Computed values

Calculations on Gd2SnI2 in P-3m1 (at 300 K) with r2SCAN+rVV10 yield a median free path of the heat carriers of 33 nm, a median speed of heat-carrying phonons of 1.4 km/s and a median lifetime of heat-carrying phonons of 23 ps.

Calculations on trigonal BaNiTeO6 in P312, no. 149 with r2SCAN and r2SCAN+U (remark: signs depend on the cell's orientation) yield an electronic part of the linear electro-optic coefficient r41 of 0.00 pm/V and an electronic part of the linear electro-optic coefficient r22 of -1.76 pm/V.

With HSE06, we obtain for hexagonal Eu2O3 a high-frequency dielectric constant of 4.34, a refraction index of 2.08, a double refraction of 0.029, a reflectivity below the band gap of 0.123 and an α_el of 9.01 Å³ per formula unit. In the lab, Eu2O3 (B, C2/m) shows a refractive index of 2.07 (at 589 nm). In the lab, Eu2O3 (Ia-3) shows an electronic permittivity of 4.45 (square of refractive index).

With HSE06+SOC, we obtain for positive charge carriers (holes) in monoclinic GeTa2O6 in Cc, no. 9 a thermoelectric power at 300 K and a carrier density of 1e+18 cm⁻³ of 638 uV/K, a thermoelectric power at 300 K and a carrier density of 1e+19 cm⁻³ of 439 uV/K, a thermoelectric power at 300 K and a carrier density of 1e+20 cm⁻³ of 243 uV/K and a thermoelectric power at 300 K and a carrier density of 1e+21 cm⁻³ of 74 uV/K.

Calculations on tetragonal SrAu2S2 in I41/amd, no. 141 with r2SCAN+rVV10 and r2SCAN yield an average LO phonon energy of 17 meV.

With r2SCAN+SOC, we obtain for CB electrons in monoclinic ZrCl4 in P2/c, no. 13 a thermoelectric power at 900 K and a carrier density of 1e+18 cm⁻³ of -835 uV/K, a thermoelectric power at 900 K and a carrier density of 1e+19 cm⁻³ of -636 uV/K, a thermoelectric power at 900 K and a carrier density of 1e+20 cm⁻³ of -438 uV/K and a thermoelectric power at 900 K and a carrier density of 1e+21 cm⁻³ of -239 uV/K.

Calculations on CB electrons in rhombohedral Ba3Bi2O8 in R-3m, no. 166 with r2SCAN+SOC yield a thermoelectric power at 300 K and a carrier density of 1e+18 cm⁻³ of -372 uV/K, a thermoelectric power at 300 K and a carrier density of 1e+19 cm⁻³ of -185 uV/K and a thermoelectric power at 300 K and a carrier density of 1e+20 cm⁻³ of -57 uV/K.

With HSE06+SOC, we obtain for Rb2Au3Tl in Pmma a Seebeck coefficient α at 300 K without doping of -4 uV/K, a Seebeck coefficient α at 600 K without doping of -7 uV/K and a Seebeck coefficient α at 900 K without doping of -14 uV/K.

Calculations on tetragonal ZnIn2GeN4 in I-42m, no. 121 (for T = 600 K) with r2SCAN yield a cubic-to-harmonic force ratio in percent at classical thermal displacements of 22, a Γ_4ph as a percentage of Γ_total for heat-carrying phonons of 9 and a tunnelling contribution as a percentage of thermal conductivity of 1.

Calculations on half-Heusler TbNiSb in F-43m with r2SCAN+SOC (remark: The undoped crystal's own electrons and holes change the coefficient by 10 μV/K or more up to 10¹⁹ per cm³ at 600 K and up to 10²⁰ at 900 K, and the second set's often at heavier doping and lower temperature too. Those values hang on the gap, and on giving electrons and holes the same relaxation time. In the DFT code and without spin-orbit coupling, HSE06 gives these bands a gap of 0.47 eV) yield a S (undoped, τ ∝ 1/DOS, 300 K) of 591 uV/K, a S (undoped, τ ∝ 1/DOS, 600 K) of 284 uV/K and a S (undoped, τ ∝ 1/DOS, 900 K) of 172 uV/K.

With r2SCAN, we obtain for trigonal ZnTiN2 in P3m1, no. 156 a d_NN(Zn–N) of 1.93 Å and a d_NN(Ti–N) of 2.00 Å.

With r2SCAN+SOC, we obtain for positive charge carriers (holes) in cubic Ba2CaSeO6 in Fm-3m, no. 225 a thermoelectric power at 600 K and a carrier density of 1e+18 cm⁻³ of 832 uV/K, a thermoelectric power at 600 K and a carrier density of 1e+19 cm⁻³ of 634 uV/K, a thermoelectric power at 600 K and a carrier density of 1e+20 cm⁻³ of 435 uV/K and a thermoelectric power at 600 K and a carrier density of 1e+21 cm⁻³ of 238 uV/K.